Formula & Functional & Remark & Intrinsic activation energy of the surface step, from the adsorbed reactant [eV] \\
\hline
reaction RhO(Cp)* → Rh(Cp)* + O* on Rh(100) & RPBE//rev-vdW-DF2 & a bond is so stretched that an adsorbate may be little more than its pieces; the barrier may be far too high, as the path may not begin at the reactant's lowest pose & 0.83 \\